First-principles data

A thin (001)-oriented layer of Au3Ga2Al (~10 Å thick ({001} of the parent tetragonal lattice), outermost Au replaced by Cu) was studied in HSE12, where its DOS within ~0.2 eV of EF equals 0.157 states/eV per atom. A thin (101)-oriented layer of TiAg (roughly 14 Å in thickness, outermost Ag sites occupied by Cu) was studied in BLYP, where its DOS within ~0.2 eV of EF equals 0.744 states/eV per atom. Sr3CaAg8Al8 (I4mm, no. 107) was studied in HSE06, where its average volume per atom equals 22 A^3/atom. RbFeS2O8 (P-3, no. 147) was studied in r2SCAN (remark: not the ground state), where its calculated widest gap in the density of states around EF equals 2.018 eV and its calculated occupied-unoccupied gap equals 2.018 eV. Within SG4, the (0001) surface of RuRh3 (P63/mmc) (8.6 Å film) is found to have a surface energy σ of 2.6 J/m2. Within M05-2X, cubic tin dioxide (Pa-3, no. 205) is found to have a strong-absorption onset (α = 10 μm⁻¹) of 6.769 eV, an optical reflectance for 589 nm light of 8.114 %, a 589 nm refractive index of 1.797, a 193 nm refractive index of 2.045 and an extinction coefficient at 193 nm of 0.001. Experimentally, SnO2 (P42/mnm) has a refractive index of 2 (at 589 nm). Within r2SCAN, CdHg2ZnTe4 (P-42m, no. 111) is found to have an a-axis lattice constant of 6.457 angstrom and a unit cell dimension c of 6.438 angstrom. ZrV2B2 (I4/mmm, no. 139) was studied in PBEsol, where its DOS within ~0.2 eV of EF equals 0.504 states/eV per atom, its GH equals 128.1 GPa, its E_VRH equals 322.5 GPa, its C11 equals 320.6 GPa, its C12 equals 233.4 GPa and its C13 equals 98.97 GPa. Sc2RuGeSi(0 1 0) (C2/m, no. 12) (d_slab = 6.1 Å) was studied in HSE06, where its calculated energy band gap equals 0.0 eV. Within HSE06, CsPbBiCl6(11-20) (P312, no. 149) (d_slab = 11.0 Å) is found to have an average nearest-neighbor distance of 2.730 angstrom, a z_max − z_min of the slab's atomic positions of 10.13 angstrom and a minimum distance between any two atoms of 2.529 angstrom. Within MACE-MPA-0 (machine-learned potential), Hf2CrRh (P4/mmm) is found to have a lowest zone-center optical phonon frequency (negative if imaginary) of 74.97 cm-1. ZrCuSiP(1 0 0) (P4/nmm, no. 129) (d_slab = 5.3 Å) was studied in r2SCAN, where its average nearest-neighbor distance equals 2.431 angstrom, its z_max − z_min of the slab's atomic positions equals 3.623 angstrom and its minimum distance between any two atoms equals 2.269 angstrom. Within HISS, germanium at the tin position in a sheet of Ac2SnAt2 (substituted fraction x = 1/7) is found to have a CBM depth below vacuum of 3.9 eV. InAl8(0 0 1) (I4/mmm, no. 139) (d_slab = 4.0 Å) was studied in LDA (remark: doubtful: it includes the strain energy of another functional's geometry), where its surface energy σ equals 1.0 J/m2. Neutral carbon in an interstitial position in CeIrAlH2 (P63/mmc, no. 194) (30 atoms per supercell, pure elements as reference) was studied in MACE-MPA-0 (machine-learned potential), where its defect formation enthalpy ΔHf equals 1.5 eV. Within PBEsol, ZrIrAs(11-20) (P-6m2, no. 187) (d_slab = 4.3 Å) is found to have a work function φ of 4.4 eV.